PET-MAD-S 1.6 (machine-learned potential) gives rhombohedral Ag3Zn2 (R-3m, rhombohedral) a min. optical phonon freq. at Γ (imag. as negative) of 40.72 cm-1.

PET-OMat-S (machine-learned potential) gives orthorhombic Mg14MoGa (Amm2, orthorhombic) a V/N of 21.0 Å^3/atom.

rigid-ion Morse (force field) predicts that rhombohedral NiZrO3 (R-3, rhombohedral) has an incompressibility of 162 GPa.

HSE06@PBE predicts that tetragonal ordered Si0.5Ge2.5N4 (I-4, tetragonal) ((001) biaxial strain, ε = -2%) has a computed minimum vertical band gap of 3.702 eV.

GGA-PBEsol predicts that CuPt-ordered In0.5Al0.5P ((0001) biaxial strain, ε = -3.6%) has a hole effective mass mh* harmonically averaged over directions of 0.262 m_0, a strain energy Es of 31.11 meV per atom and a mean in-plane stress (negative in compression) of -6.290 GPa.

GLLB-SC gives a two-dimensional (2D) nanosheet of ordered InTe0.5Se0.375S0.125 a hole effective mass mh* harmonically averaged over directions of 0.234 m_0.

PET-OMat-S (machine-learned potential) predicts that monoclinic ordered Ta0.25Nb0.75N (C2/m, monoclinic) has an incompressibility of 287 GPa.

vdW-DF-C09 gives alpha-NbPd3 ((100) biaxial strain, ε = +1.6%) a DOS within ~0.2 eV of EF of 0.491 states/eV per atom and an average Fermi velocity of 4.524 10⁵ m/s.